Computed values

## monoclinic HfO2, N_O–Ti_Hf center, charge +3, on the O site with 3 Hf at 2.04 to 2.14 Å
r2SCAN results
Bader charge of O (one atom 1.5 Å from the defect's centre): -0.84 e
Bader charge of O (one atom 1.9 Å from the defect's centre): -0.89 e
Bader charge of O (one atom 2.2 Å from the defect's centre): -1.32 e
Bader charge of O (one atom 2.5 Å from the defect's centre): -1.31 e
Bader charge of O (one atom 2.9 Å from the defect's centre): -1.28 e
Bader charge of Hf (one atom 2.9 Å from the defect's centre): 2.63 e

## OH-terminated amorphous Al2O3 (7.2 OH nm⁻²), surface O atom (bonded to 2 Al; 4.8 Å below the adsorbate-free surface's top heavy atom) beside the adsorbed product of the step O-H* + InMe3 → O-InMe2* + CH4, coverage 0.90 per nm²
r2SCAN on r2SCAN+rVV10 geometries results
remark: one small patch, and a learned potential made the glass; the surface is metastable, as it has a lower form; the product may have lower forms
Bader charge of O (ground state): -1.64 e
Bader charge of O (with the core hole, counting its charge): -0.91 e

## α-cristobalite SiO2(101) surface with 4.9 single silanol groups per nm², O atom (in C3H8O2V; bonded to C and V; accepting an H bond from O) of the adsorbed product of the step O-VO(OiPr)2* → O-VHO(OiPr)* + Me2C=O (earlier: VO(OiPr)3 binds at O-H and loses OiPr as iPrOH), coverage 0.61 per nm²
r2SCAN on r2SCAN+rVV10 geometries results
remark: the product may have lower forms
Bader charge of O (ground state): -1.06 e
Bader charge of O (with the core hole, counting its charge): -0.67 e
adsorbate's gain of Bader electrons with the core hole (which overstates the charge transfer): 0.22

## bare monoclinic-phase ZrO2 (-111) substrate, surface O atom (bonded to 2 Zr, and to C of the adsorbate; 0.1 Å above the adsorbate-free surface's top heavy atom) beside intact adsorbed hexafluorobutadiene, coverage 0.75 per nm²
r2SCAN on r2SCAN+rVV10 geometries results
remark: at best metastable, as a reacted form is lower
Bader charge of O (ground state): -1.30 e
Bader charge of O (with the core hole, counting its charge): -0.76 e

## clean β-Ga2O3(010) slab, surface O atom (bonded to 2 Ga, and to Si of the adsorbate; 0.2 Å below the adsorbate-free surface's top heavy atom; one of 2 alike) beside reacted SiH3(NiPr2) (split into C6H16NSi (on Ga and O) and H (on Ga)), coverage 0.73 per nm²
r2SCAN on r2SCAN+rVV10 geometries results
remark: the surface is metastable, as it has a lower form; other products may be lower
Bader charge of O (ground state): -1.45 e
Bader charge of O (with the core hole, counting its charge): -0.87 e
range of the initial-state O 1s shifts over the like atoms (highest less lowest): 0.07 eV